Simulation summary

Crystal	Space group	System	Theory	Remark	Result
iron(II) sulfide (FeS)	P4/nmm	Sb on the S site (Sb_S), doped with 25% antimony	vdW-DF-cx	-	DOS near E_F (about ±0.4 eV) 0.844 states/eV per atom
MnNiSeTe	P3m1	P on the Te site (P_Te), doped with 25% phosphorus	GGA-PBE	-	DOS near E_F (about ±0.4 eV) 0.629 states/eV per atom; spin polarization P close to the Fermi level 10.80 %; cell spin magnetic moment 12.02 μ_B; largest local magnetic moment (spin contribution) 3.336 μ_B
SnGe10Si	Pm	neutral missing Ge atom (v_Ge) (site 7 of 10), 24-atom simulation cell	GGA-PBEsol	-	DOS near E_F (about ±0.4 eV) 0.188 states/eV per atom
HfPt2Se6	P-3m1	neutral missing Pt atom (v_Pt), 36-atom simulation cell	GGA-PBE	-	DOS near E_F (about ±0.4 eV) 0.237 states/eV per atom
Fe2Co3ZnO8	Imm2	-	GGA-PBEsol	-	DOS near E_F (about ±0.4 eV) 0.524 states/eV per atom; spin polarization P close to the Fermi level -84.35 %; largest local magnetic moment (spin contribution) 2.222 μ_B; mixing enthalpy with respect to F-43m Fe5ZnO8 and F-43m Co5ZnO8 8.042 meV per atom
Cd2AsBr	P3m1	-	GGA-PBEsol	-	DOS near E_F (about ±0.4 eV) 0.145 states/eV per atom
Co3PtSi4	R3	-	DFT-LDA	-	DOS near E_F (about ±0.4 eV) 0.362 states/eV per atom
Zn2La	Fd-3m	neutral missing Zn atom (v_Zn), 24-atom simulation cell	GGA-PBE	-	DOS near E_F (about ±0.4 eV) 0.709 states/eV per atom
Pd4ZnAl	Pmn2_1	-	GGA-PBE	-	DOS near E_F (about ±0.4 eV) 0.333 states/eV per atom
TaWS2Se2	P3m1	Sb substituting for Ta, 1 in 4	PBE+D3(BJ)	-	DOS near E_F (about ±0.4 eV) 0.239 states/eV per atom
MnP-type platinum silicide	-	neutral missing Si atom (v_Si), 32-atom simulation cell	GGA-PBE	-	DOS near E_F (about ±0.4 eV) 0.245 states/eV per atom
Al5BN4P2	P3m1	Se on the P site (Se_P) (3-fold site), 1/8 substitution	PBE+D3	-	DOS near E_F (about ±0.4 eV) 0.115 states/eV per atom
TiNbAlC	P-3m1	-	GGA-PBEsol	-	DOS near E_F (about ±0.4 eV) 0.339 states/eV per atom
calcium diazenide (CaN2)	I4/mmm	C on the N site (C_N), 1/16 substitution	DFT-LDA	-	DOS near E_F (about ±0.4 eV) 0.434 states/eV per atom
NbMoS2Se2	P-6m2	-	DFT-LDA	doubtful	DOS near E_F (about ±0.4 eV) 0.404 states/eV per atom
NbPt2Si3	Pmc21	Ge substituting for Si (next to 1 Nb, 5 Pt and 2 Si), 1 in 12	r2SCAN+D3(BJ)-ATM+SOC	-	DOS near E_F (about ±0.4 eV) 0.291 states/eV per atom